Computed values

* KHgTlCl6 (P312): BLYP calculated minimum direct band gap 2.084 eV